First-principles data

Q: What does r2SCAN give for InLiO (#12) (at 4 GPa)?
A: The first-shell In bond distance (max.) is 2.762 Å and the ΔV/V_0 is -6.184 %.

Q: What does r2SCAN give for ordered In₀.₄Ga₀.₄Al₀.₂As (#8) (+1% uniaxial strain along [001])?
A: The first-shell In bond distance (max.) is 2.643 Å and the avg. transverse strain ε_T is -0.324 %.

Task: estimate the r2SCAN result for Cu2In3 (C2/m) (at 5 GPa).
Answer: first-shell In bond distance (max.) 2.716 Å and ΔV/V_0 -6.323 %

Task: estimate the r2SCAN result for Ag₃CuIn₄ (#25) (+1.5% biaxial strain in the (001) plane).
Answer: first-shell In bond distance (max.) 3.314 Å and perpendicular strain ε_⊥ along the (001) normal -2.892 %

Task: estimate the r2SCAN result for ordered InP₀.₅As₀.₅ (#31).
Answer: first-shell In bond distance (max.) 2.639 Å

Q: What does r2SCAN give for AuAg₉In₂ (#65) (at 3 GPa)?
A: The first-shell In bond distance (max.) is 2.971 Å and the ΔV/V_0 is -2.757 %.

Task: estimate the PBEsol result for InGa3O6 (Cm) (at 3 GPa).
Answer: first-shell In bond distance (max.) 2.370 Å and ΔV/V_0 -7.610 %

Task: estimate the PBE result for In5P2As3 (Imm2) (+1% biaxial strain in the (010) plane).
Answer: first-shell In bond distance (max.) 2.683 Å and perpendicular strain ε_⊥ along the (010) normal -0.653 %

Q: What does r2SCAN give for ordered In₀.₇₅Ga₀.₂₅Te₀.₅Se₀.₅ (#22)?
A: The first-shell In bond distance (max.) is 3.541 Å.

Q: What does PBE give for ordered Sc₀.₅In₀.₂₅Al₀.₂₅N (#65) (+2% uniaxial strain along [100])?
A: The first-shell In bond distance (max.) is 2.385 Å and the avg. transverse strain ε_T is -0.411 %.

Task: estimate the PBE result for ordered In₀.₅Al₀.₅P₀.₅As₀.₅ (#25) (at 1.5 GPa).
Answer: first-shell In bond distance (max.) 2.616 Å and ΔV/V_0 -2.215 %

Q: What does PBE give for In3GaAs4 (Amm2)?
A: The first-shell In bond distance (max.) is 2.696 Å.